With HISS, we obtain for defect complex of an oxygen vacancy and an added nitrogen atom near the a-Al2O3/a-In3GaZn2O8 heterointerface (within non-crystalline Al2O3, 0.4 Å from interface no. 1) (remark: one site in one model; the same calculation in HSE06 missed its lab check) a transition level above valence band of amorphous In3GaZn2O8 (+2/+1) of 2.01 eV and a transition level above valence band of amorphous In3GaZn2O8 (+1/-1) of 2.01 eV. Calculations on wurtzite GaN doped with 16.7% Lu on the cation sites ((0001) growth plane, -3% biaxial strain, disorder represented by a single quasi-random Ga40Lu8N48 supercell) with r2SCAN+rVV10 (remark: this method missed its lab check) yield an optical permittivity perpendicular to c of 5.52 and an optical permittivity along c of 5.82. With r2SCAN+rVV10, we obtain for a polar o-phase (Pca21) ZrO2 (111) film with 5 layers of metal ions and vacuum on both sides (P ∥ c, 4 H2O(ads) per face and 1 H⁺ transferred (+ face → − face) per 46 Å² cell) (remark: not checked against measurements) a polar displacement in the film's middle as a share of the bulk's (along the bulk's direction) of 105 %, a polar displacement of the cations relative to the anions in the film's middle (in-plane magnitude) of 0.243 Å and a polar displacement of the cations relative to the anions in the film's middle (toward the positive face) of 0.181 Å. With PBEsol on r2SCAN+rVV10 geometries, we obtain for a shorted capacitor of polar (Pca21) Hf0.5Zr0.5O2 (001) between Ag(111) electrodes (8 cation planes thick, ordered alloy, fcc Ag strained to fit the film, abrupt single-domain model, polarization counted from cubic fluorite) (remark: not checked against measurements) an out-of-plane electric field in the film (negative if it opposes the polarization) of 0.9 MV/cm.